YCu₂Ga₂ (space group P4/nmm) by r²SCAN -> D(E) averaged from about 0.2 eV below to about 0.2 eV above E_F 0.440 states/eV per atom
Ca₂Ag₅Zn₂ (space group P4/mmm), Cd(Zn), 1 in every 8 substituted by PET-OMat-S (machine-learned potential) (remark: doubtful: it relaxed to a cell whose proportions differ from the given one's by over 8%) -> energy of substitution 0.14 eV
MnCr₂O₈, neutral Mn(Cr) in a sheet, calculated in a cell of 33 atoms by PBEsol -> total magnetic moment per cell 10 μB, maximum spin magnetic moment on a single atom 2.389 μB
TaPdZn₂ (space group P4/mmm), neutral Pd(Ta), calculated in a cell of 32 atoms by r²SCAN -> D(E) averaged from about 0.4 eV below to about 0.4 eV above E_F 0.448 states/eV per atom
Pb₃SSe₂ (space group C2/c), (010)-oriented surface, 12.8-Å-thick slab by r²SCAN -> conduction band minimum below the vacuum level 3.43 eV
CaTiIr₂Ge (space group I4̄m2), (100)-oriented surface, 4.0-Å-thick slab by mBEEF -> D(E) averaged from about 0.2 eV below to about 0.2 eV above E_F 0.863 states/eV per atom
Al₄S₄TeSe (space group Cm) by rev-vdW-DF2 -> formation energy per atom -0.97 eV/atom
HfTe (space group P4/nmm), sheet, 3 layers by r2SCAN+D3(BJ) -> D(E) averaged from about 0.2 eV below to about 0.2 eV above E_F 0.604 states/eV per atom
Sr₂AgGe₂ (space group C2/m) by HISS -> calculated E_gap 0.00 eV
Zr₃TaSe₈ (space group R3̄m), ultrathin sheet, thickness of 2 layers by r2SCAN+D3(BJ) -> mean nearest-neighbour distance 2.635 Å, vertical height h between the lowest and highest atoms 9.588 Å, mean spacing of neighbouring layers 6.365 Å
Mo₃ReS₆Se₂ (space group Pmm2), neutral S(Se), calculated in a cell of 24 atoms by rev-vdW-DF2 (remark: doubtful: the cells may differ in a second way, such as a distortion that only some of them made, so their differences needn't come from the stated change) -> D(E) averaged from about 0.4 eV below to about 0.4 eV above E_F 0.177 states/eV per atom
CaYNi₂As₂ (space group P3̄m1), La(Ca), 1 in every 4 substituted by HSE06 -> D(E) averaged from about 0.4 eV below to about 0.4 eV above E_F 0.258 states/eV per atom
Zr2NiAl8 (space group P4/mmm), neutral Zr-on-Al antisite (site 2 of 3), 44-atom cell, from the pure elements by HSE06 (remark: doubtful: it includes the strain energy of another functional's geometry) -> defect formation enthalpy ΔH_f 0.36 eV
SrCa₂Zn₉ (space group C2/m), Hg(Zn) (site 3 of 3), 1 in every 27 substituted by r²SCAN -> energy of substitution -0.13 eV
Ti₂Sn₃Se₁₀ (space group P1̄), Bi(Se) (site 2 of 5), 1 in every 20 substituted by MS-PBEl (remark: doubtful: it includes the strain energy of another functional's geometry) -> energy of substitution 0.27 eV
LaNiSb (space group P63/mmc), (11-20) surface, 4.4 Å film by HSEsol -> calculated E_gap 0.67 eV